DFT results

According to LC-ωPBE-D3(BJ)/SMD//B3LYP-D4, the aqueous cleavage of the In-O bond of In(OH)2(H2O)-OSn(OH)3 (a cluster model of an oxide of In, Ga, Zn or Sn, such as IGZO or ITO) by water (3 further explicit waters, in pure water, hydrolysis) (remark: this method missed its lab check; the metal has fewer neighbors than in many solids, so may react far more easily than its film; the metal may hold too few waters; ωB97M-V's barriers on metals are below measured ones; forms with a further bridge, which can be much lower, were left out) has a Gibbs energy barrier at 25 °C (largest rise from the reactants or any minimum reached first) of 35.8 kJ/mol and a log10 of the Eyring rate per bond in s⁻¹ (25 °C, in pure water) of 6.5.
According to LC-ωPBE-D3(BJ)/SMD//B3LYP-D4, the aqueous cleavage of the Si-N bond of SiF3-NHSiH3 (a cluster model of silicon nitride) by OH⁻ with N(CH3)4⁺ (3 further explicit waters, etchant at 1 mol/L, its parts already together, associative path) (remark: this method missed its lab check; ωB97M-V's Si-N barriers are far below those from measured etch rates) has a Gibbs energy barrier at 25 °C (largest rise from the reactants or any minimum reached first) of 59.7 kJ/mol and a log10 of the Eyring rate per bond in s⁻¹ (25 °C, 1 mol/L of preassociated etchant) of 2.3.
According to r2SCAN-D4/SMD//B3LYP-D4, the aqueous-phase reaction of NH2O⁻ with Ge(GeH3)(OH)2-GeH3 (Ge cluster model) that breaks the Ge-Ge bond (3 further explicit waters, etchant at 1 mol/L, associative path) (remark: this method missed its lab check; ωB97M-V's barriers for Ge and SiGe are far above those from measured etch rates) has a Gibbs energy barrier at 25 °C (largest rise from the reactants or any minimum reached first) of 66.3 kJ/mol and a log10 of the Eyring rate per bond in s⁻¹ (25 °C, 1 mol/L of etchant) of 1.2.
According to ωB97M-V/SMD//B3LYP-D4, Si-Si bond cleavage in Si(SiH3)2F-SiH3 (a cluster model of silicon) by OH⁻ in aqueous solution (3 further explicit waters, etchant at 1 mol/L, associative path) (remark: this method missed its lab check; rough, as its top isn't a saddle) has a Gibbs energy barrier at 25 °C (largest rise from the reactants or any minimum reached first) of 26.2 kJ/mol and a log10 of the Eyring rate per bond in s⁻¹ (25 °C, 1 mol/L of etchant) of 8.2.